| Formula | Symmetry | Case | Functional | Remark | Result | measured |
|---|---|---|---|---|---|---|
| ordered Sc<sub>0.5</sub>Al<sub>0.5</sub>N | R3m, No. 160 | neutral Al vacancy (V<sub>Al</sub>), supercell size: 28 atoms | SCAN | - | net spin magnetisation per cell 3 μ_B; largest local magnetic moment (spin contribution) 0.556 μ_B | - |
| TlIn | R-3m | (11-20) surface, 8.7 Å film | r²SCAN | - | calculated band-gap energy 0.00 eV | bulk TlIn (phase not stated): band gap 0 eV (a metal, no gap) |
| ordered PbS<sub>0.5</sub>Se<sub>0.25</sub>Te<sub>0.25</sub> | C2/m, No. 12 | (1 0 0) facet, t<sub>film</sub> = 21.1 Å | PW91 | doubtful: it includes the strain energy of another functional's geometry | specific surface energy 0.40 J/m² | - |
| RuCoSi<sub>2</sub> | P2<sub>1</sub>, No. 4 | (0 0 1) facet, t<sub>film</sub> = 9.1 Å | GGA-PBEsol | - | work function Φ 4.57 eV | - |
| InGaAlAs<sub>3</sub> | Imm2, No. 44 | (1 0 0) facet, t<sub>film</sub> = 6.2 Å | GGA-PBE | doubtful: it includes the strain energy of another functional's geometry | specific surface energy 0.63 J/m² | - |
| ordered W<sub>0.5</sub>Mo<sub>0.5</sub>STe | Cm, No. 8 | free-standing 2D crystal, layer count 2 | r2SCAN+D3(BJ) | - | mean distance to the closest neighbouring atom 2.506 Å; vertical distance between the top and bottom atoms 10.60 Å; mean interlayer d-spacing 6.909 Å | - |
| ordered TiPtGe<sub>0.5</sub>Si<sub>0.5</sub> | R3m, No. 160 | neutral Ge vacancy (V<sub>Ge</sub>), supercell size: 24 atoms | TPSS | - | calculated occupied-unoccupied gap 0.000 eV | - |
| ordered In<sub>0.2</sub>Ga<sub>0.8</sub>As | Imm2, No. 44 | (1 0 0) facet, t<sub>film</sub> = 8.3 Å | LDA | - | E<sub>vac</sub> − E<sub>VBM</sub> 5.00 eV | - |